Calculated properties

## Ti$_{5}$Cu (Cmmm, orthorhombic), nickel on the copper site, 1 out of 6
HSE06 results
density of states within about 0.4 eV of the Fermi level: 0.858 states/eV per atom

## In3Se2 (R-3m)
PBEsol+D3(BJ) results
density of states within about 0.4 eV of the Fermi level: 0.274 states/eV per atom